First-principles data

Compound & Case & Theory & Remark & Result \\
\hline
bare anatase TiO2(101) & Mo atom (bonded to O and 4 Cl, and to O of the surface) of intact adsorbed MoOCl4, coverage 0.86 per nm² & r2SCAN ΔSCF on r2SCAN+rVV10 geometries & its lab check passed, but had no case like this; partly dissociated, with a bond stretched by over 18%; its calibration, in a metal, may not carry over; at best metastable, as a reacted form is lower; less sure, as electrons probably drifted into a level that the hole pulls down; functionals disagree widely; less sure for a transition metal in a compound & Mo 3d5/2 binding energy (referenced to the vacuum level of the adsorbate-free surface, calibrated to one measured line) 238.32 eV \\
half-monolayer (2×1) phase of O in triply coordinated sites on Mo(110) & surface Mo atom (bonded to 10 Mo, and to O of the adsorbate; 1.2 Å below the adsorbate-free surface's top heavy atom) beside reacted 2,2,6,6-tetramethyl-3,5-heptanedione (enol) (split into C11H19O2 (on Mo) and H (on O)), coverage = 0.55/nm2 & PBEsol ΔSCF on r2SCAN+rVV10 geometries & its lab check passed, but had no case like this; other products may be lower & Mo 3d5/2 BE (vs. E_F, one-point calibration to experiment) 227.71 eV; Mo 3d5/2 relative binding energy (substrate line set to zero) -0.19 eV \\
pristine p(2×2)-reconstructed Si(100) with buckled dimers & Mo atom (bonded to 5 Cl) of intact adsorbed MoCl5, coverage = 0.85/nm2 & HSE06 ΔSCF on r2SCAN+rVV10 geometries & its lab check passed, but had no case like this; may be in another magnetic state; its calibration, in a metal, may not carry over; at best metastable, as a reacted form is lower; less sure, as electrons probably drifted into a level that the hole pulls down; about the mean of a spin-split line; less sure for a transition metal in a compound & Mo 3d5/2 binding energy (referenced to the vacuum level of the adsorbate-free surface, calibrated to one measured line) 234.16 eV \\
bare θ-TaN(0001), ending in Ta & Mo atom (in ClMo; bonded to Cl, and to 3 Ta of the surface) of reacted MoO2Cl2 (split into ClMo (on Ta), 2 × O (on Ta) and Cl (on Ta)), coverage = 1.12/nm2 & RPBE ΔSCF on r2SCAN+rVV10 geometries & its lab check passed, but had no case like this; the surface is metastable, as it has a lower form; its calibration, in a metal, may not carry over; other products may be lower; less sure for a transition metal in a compound & Mo 3d5/2 BE (vs. E_F, one-point calibration to experiment) 227.01 eV \\
clean C54 TiSi2(001) surface & Mo atom (bonded to O and 4 Cl, and to 2 Si and Ti of the surface) of intact adsorbed MoOCl4, coverage = 0.64/nm2 & RPBE ΔSCF on r2SCAN+rVV10 geometries & its lab check passed, but had no case like this; the thin slab distorts; the surface is metastable, as it has a lower form; partly dissociated, with a bond stretched by over 18%; its calibration, in a metal, may not carry over; at best metastable, as a reacted form is lower; about the mean of a spin-split line; less sure for a transition metal in a compound & Mo 3d5/2 BE (vs. E_F, one-point calibration to experiment) 228.40 eV \\
bare Au(111) & Mo atom (in Cl4Mo; bonded to 4 Cl, and to 2 Au of the surface) of the adsorbed product of the step MoCl5 → MoCl4* + Cl*, coverage 0.86 per nm² & PBEsol ΔSCF on r2SCAN+rVV10 geometries & its lab check passed, but had no case like this; the real surface's full reconstruction is left out; its calibration, in a metal, may not carry over; the product may have lower forms; about the mean of a spin-split line; less sure for a transition metal in a compound & Mo 3d5/2 BE (vs. E_F, one-point calibration to experiment) 228.48 eV \\
fluorinated bixbyite In2O3(111) slab with 3.4 bridge-site F atoms per nm² of surface & Mo atom (in F5Mo; bonded to 5 F, and to O of the surface) of reacted MoF6 (split into F5MoO (with O from the slab, on In) and F (on In)), coverage = 0.56/nm2 & HSE06 ΔSCF on r2SCAN+rVV10 geometries & its lab check passed, but had no case like this; its calibration, in a metal, may not carry over; other products may be lower; less sure, as electrons probably drifted into a level that the hole pulls down; functionals disagree widely; less sure for a transition metal in a compound & Mo 3d5/2 binding energy (referenced to the vacuum level of the adsorbate-free surface, calibrated to one measured line) 240.64 eV \\